Simulation summary

When Y6Ag5Zn (Cmmm) is calculated with r²SCAN, the closest Y–Ag contact distance is 3.09 Å and the closest Y–Zn contact distance is 3.12 Å.